- monoclinic Nb4W3Mo4 [C2/m], (110)-oriented surface, 13.3-Å-thick slab: HSE06 (remark: doubtful: it includes the strain energy of another functional's geometry) specific surface energy 3.27 J/m^2